{"compound": "gallium monoarsenide", "space_group": "F-43m", "system": "substitutional C on the Ga site at the As core of the Lomer edge dislocation, Burgers vector 1/2⟨110⟩, line along ⟨110⟩, glide plane (001), core structure: 5/7 ring, one defect per 16.0 Å of line", "method": "r2SCAN", "remark": "the crystal between the cell's cores is strongly sheared", "nearest-neighbor distance of C at the dislocation core, charge state +1 [Å]": 2.05, "q_Löwdin(C) at the dislocation core, defect charge q = +1 [e]": -0.48, "distance of the lowest-energy site from the dislocation core centre, charge state +1 [Å]": 5.6, "excess Voronoi volume of its most stable site in the clean dislocation core, for charge state +1 [%]": -8.6}
{"compound": "α-quartz SiO2(0001) with a geminal silanol density of 9.7 × 10^14 OH/cm²", "system": "etch step (*O)SiF3 + HF(g) + iPrOH(g) → *OH + CH3(CH(CH3)(OH))(g) + SiF4(g) (HF breaking the last Si-O back bond, with iPrOH as the proton's relay; once the site has reacted with 1 HF), 1.44 nm² surface cell", "method": "ωB97M-V//r2SCAN+rVV10", "remark": "not checked against measurements", "combined adsorption energy of the two reactant molecules before reaction (negative = exothermic) [eV]": -1.34, "energy of reaction between the separated reactants and the separated products [eV]": -0.17, "energy of reaction from the isolated reactants to the adsorbed products, without desorption [eV]": -0.83, "combined desorption energy of the two gas-phase products [eV]": 0.66}
{"compound": "HCOO(ads) on PhEt/Ru(10-15) (PhEt coverage 1.8 nm⁻²)", "system": "1.69 nm² cell, PhEt: ethylbenzene", "method": "RPBE//rev-vdW-DF2", "remark": "the same calculation in rev-vdW-DF2 missed its lab check on clean surfaces; the clean surface's cell may differ in width", "change in adsorption energy relative to the clean surface (positive = weaker binding) [eV]": -0.36}
{"compound": "monoclinic zirconium oxide", "space_group": "P21/c", "system": "Ga_Zr-Cl_O, charge -1, spin 1/2, on the O site with 3 Zr at a mean 2.09 Å, about C1 symmetry, nucleus: Zr with 7 O at 2.03 to 2.32 Å, 3.97 Å from the atom with the most spin", "method": "PBEsol on HSE06 geometries", "remark": "hardly checked against measurements for such a metal; this charge is never the stable one; the orbital term is left out, and may be large; the isotropic part lacks core polarization", "b(⁹¹Zr) (axial hf coupling, A∥ = a + 2b) [MHz]": 1.19}
{"compound": "extra Ir atom in amorphous sp²-bonded BN", "system": "charge state 0, ground-state site in each structural model, averaged over models", "method": "r2SCAN", "remark": "this method missed its lab check; the glass is a bond-switching model; the guest binds to a flaw of the glass in some cells", "minimum interatomic distance to Ir [Å]": 1.99}
{"compound": "Ga replacing Al near the interface between an Al2O3 overlayer and Al0.25Ga0.75N(0001)", "system": "4.8 Å into amorphous Al2O3 from interface 1 (Ga face, (0001), of Al0.25Ga0.75N), site bonded to 4 O", "method": "HSE06", "remark": "one site in one model; one charge is only metastable; the glass itself may hold the carrier; this method missed its lab check; includes rebonding", "1D configuration coordinate offset ΔQ, charge states 0/-2 [amu^½ Å]": 13.1}
{"compound": "amorphous indium-zinc oxide (1:1 In:Zn)", "system": "O atom (bonded to 1 In and 3 Zn; 2.84 Å from the defect) at interstitial H (charge -1; as a hydroxyl; nearest metals Zn at 2.5 Å, Zn at 2.6 Å, Zn at 2.7 Å, In at 2.9 Å and Zn at 3.2 Å)", "method": "LAK on r2SCAN geometries", "remark": "such values missed their lab check; a learned potential made the glass; it may ionize in a larger cell; metals trap two of the electrons, and in HSE06 such forms are almost never as stable as charge +1; the sign means little, as η is near 1", "¹⁷O QCC (C_Q) [MHz]": 2.68}
{"compound": "diamond cubic elemental silicon", "system": "Co_i-Sn_Si, charge +1, spin 1, about C2v symmetry, nucleus: Si with 4 Si at 2.35 to 2.39 Å and 1 Co at 2.76 Å, 2.76 Å from the atom with the most spin, mean of 4 alike", "method": "r2SCAN on HSE06 geometries", "local spin population from Voronoi analysis [electrons]": -0.002}
{"compound": "monoclinic HfO2", "space_group": "P21/c", "system": "Zr on Hf's site next to interstitial O, charge +1, spin 1/2, about C1 symmetry, nucleus: O with 3 Hf at 2.05 to 2.13 Å and 1 O at 2.29 Å, 2.29 Å from the atom with the most spin", "method": "DD-PBE0 on HSE06 geometries", "remark": "this charge is never the stable one", "isotropic ¹⁷O hyperfine constant A_iso [MHz]": -22.8, "¹⁷O anisotropic hfi parameter (A∥ − a)/2 [MHz]": -17.8, "¹⁷O quadrupole coupling constant [MHz]": 1.14, "local spin population from Voronoi analysis [electrons]": 0.102}
{"compound": "lead zirconate titanate 50/50", "space_group": "R3m", "system": "Li_Pb, Wyckoff 3a site, 9-fold coordinated by O, mean neighbour distance 2.77 Å", "method": "r2SCAN", "remark": "this charge state isn't settled", "shortest Li–O separation, defect charge +1 [Å]": 1.97, "Δr(Li) from the lattice site, q = +1 [Å]": 0.54}
{"compound": "gaseous Nb(tBu)Cl4", "system": "name: (tert-butyl)tetrachloroniobium", "method": "ωB97M-V//ωB97X-D3(BJ)", "C 2p character of the vertically ionized orbital [%]": 46, "Nb 4d character of the vertically ionized orbital [%]": 22, "H 1s character of the vertically ionized orbital [%]": 14, "Cl 3p character of the vertically ionized orbital [%]": 12, "hole-orbital RMS radius (vertical ionisation) [Å]": 2.0}
{"compound": "otherwise clean GaSb(110) surface", "system": "reaction PH3(g) + Cl* → PH2* + HCl(g) (exchange with a surface group; the molecule's H atom bonds to the surface group's Cl atom, and the rest of the molecule stays on the surface) at a surface Ga atom, H on an adjacent Sb, 1.58 nm² surface cell", "method": "rev-vdW-DF2//r2SCAN+rVV10", "remark": "not checked against measurements; the saddle may be that of another motion", "E_a (relative to the adsorbed state) [eV]": 1.06, "relative energy of the transition state (zero = separated reactants) [eV]": 0.27, "E_b,rev referenced to the adsorbed products [eV]": 0.03, "maximum uphill energy along the full pathway through desorption, from any state to any later one [eV]": 1.50}
{"compound": "amorphous Ga-Zn oxide (Ga:Zn = 1:1)", "system": "O atom (bonded to 1 Ga and 3 Zn; 3.75 Å from the defect) at interstitial H (charge -1; as a hydroxyl; nearest metals Zn at 2.4 Å, Ga at 2.4 Å, Zn at 2.4 Å, Zn at 2.6 Å and Ga at 3.2 Å)", "method": "r2SCAN", "remark": "not checked against measurements; a learned potential made the glass; metals trap two of the electrons; includes a lasting rearrangement of the glass; without the cell's charged background, about 0.2 eV higher per unit of positive charge; with the core hole its sign may differ", "ΔE_B(O 1s, initial state) with respect to the pristine-film O average [eV]": -0.07, "O 1s binding energy shift without final-state effects, relative to the same atom in the absence of the defect [eV]": -0.09}
{"compound": "vacant O site with H and F introduced, near the interface of amorphous SiO2 on amorphous InGaZnO4", "system": "in the amorphous SiO2, 0.3 Å away from interface 1", "method": "HSE06", "remark": "one site in one model; a nearby site is lower; a lower state of another sort isn't counted; not checked against measurements", "H + F binding energy vs. free atoms, positive when bound, at fixed charge state +2 [eV]": 8.79, "binding energy (positive if bound) relative to free H and F atoms, Fermi level at the VBM of amorphous InGaZnO4 [eV]": 8.79, "E_b relative to isolated H and F atoms, one each (E_b > 0 if bound), E_F at midgap of a-InGaZnO4 [eV]": 8.79, "binding energy vs. free H + free F atoms (bound if > 0), Fermi energy at the conduction-band minimum of a-InGaZnO4 [eV]": 8.79}
{"compound": "oxygen vacancy with incorporated nitrogen near the interface between amorphous HfO2 and the amorphous SiO2 beneath it", "system": "in the amorphous HfO2, 2.0 Å away from interface 1", "method": "HSE06", "remark": "one site in one model", "total spin magnetisation in charge state +3 [μ_B]": 0.00, "shortest bond length of the N atom, to O, charge state +3 [Å]": 1.403, "intrinsic atomic orbital (IAO) partial charge of N in charge state +3 [e]": -0.18}
{"compound": "pristine Co(0001)", "system": "ordered monolayer of the phosphonic acid C18H39O3P (R-PO(OH)2 → RPO3* + H2, R = octadecyl), 3.17 × 10¹⁴ molecules/cm², 1 per cell", "method": "optB88-vdW on rev-vdW-DF2 geometries", "remark": "not checked against measurements; uncertain by about 0.2 μB", "m_spin(coated FM slab) − m_spin(uncoated FM slab) [μB per molecule]": 0.2}